Q: What does r2SCAN give for the pyrochlore cadmium pyroantimonate (211) surface?
A: The work function φ is 6.96 eV.

Task: estimate the LDA result for Ho<sub>4</sub>BS<sub>3</sub> in No. 166 (remark: 4f levels left out).
Answer: calculated E<sub>g</sub> 0.00 eV

Task: estimate the r2SCAN result for Cs<sub>3</sub>BP<sub>2</sub> in No. 15.
Answer: calculated E<sub>g</sub> 2.11 eV

Task: estimate the a model fitted to full electron-phonon transport (PBEsol, on bands fitted to HSE06's) result for pyrite-type CdS2 in Pa-3.
Answer: maximum p-type power factor (direction-averaged, from a model fitted to full matrix elements) 11 μW/(cm K²)

Q: What does HSE06 give for SnMg<sub>2</sub>SiAs<sub>4</sub> in No. 82?
A: The calculated E<sub>g</sub> is 1.90 eV.

Task: estimate the HSE06 result for trisodium niobate in No. 12.
Answer: calculated minimum vertical gap between the valence and conduction bands 5.70 eV, calculated SOC-corrected band gap 5.67 eV, mass per unit volume 3.84 g/cm3 and decomposition energy ΔE<sub>d</sub> (compound minus competing phases) -94 meV/atom
Measurements on it find a density of 3.84 g/cm³ (monoclinic).

Task: estimate the r2SCAN+DMFT at 600 K with J = 0.3 eV and a fixed double counting result for Co<sub>5</sub>Fe<sub>3</sub> in No. 65 (j: 0.3, double counting: fixed, bands: r2scan, kelvin: 600).
Answer: relative change in ρ at one-tenth of the assumed scattering rate 60 %

Q: What does r2SCAN give for thorium monoarsenide in No. 225?
A: The mass per unit volume is 9.39 g/cm3, the decomposition energy ΔE<sub>d</sub> (compound minus competing phases) is -233 meV/atom, the atomization energy per atom is 6.00 eV/atom and the DOS at E<sub>F</sub> is 0.65 per eV per atom.

Task: estimate the r2SCAN result for Sn<sub>2</sub>AgTe<sub>3</sub> in No. 164.
Answer: magnetic moment per atom 0.00 μB/atom

Task: estimate the HSEsol result for MgSnO3 in R3c.
Answer: calculated minimum vertical gap between the valence and conduction bands 4.47 eV, mass per unit volume 5.85 g/cm3 and decomposition energy ΔE<sub>d</sub> (compound minus competing phases) 5 meV/atom

Q: What does r2SCAN give for orthorhombic Ho2NiSi in Amm2, #38?
A: The volume per atom is 20.7 Å^3/atom.

Task: estimate the r2SCANh result for potassium tetrabromoindate in No. 52.
Answer: calculated minimum vertical gap between the valence and conduction bands 4.17 eV, calculated SOC-corrected band gap 4.06 eV, mass per unit volume 3.60 g/cm3 and decomposition energy ΔE<sub>d</sub> (compound minus competing phases) -18 meV/atom

Task: estimate the evGW0 result for GaGeO3 in P-31m.
Answer: calculated E<sub>g</sub> 4.94 eV

Q: What does r2SCAN give for Ga<sub>3</sub>PdSr in No. 63?
A: The magnetic moment per atom is 0.00 μB/atom.

Q: What does PBE0 give for zircon-type tantalum orthoborate?
A: The static k value is 13.4.

Q: What does r2SCAN give for Ti<sub>3</sub>C<sub>2</sub>P in No. 194?
A: The volume per atom is 11.8 Å^3/atom.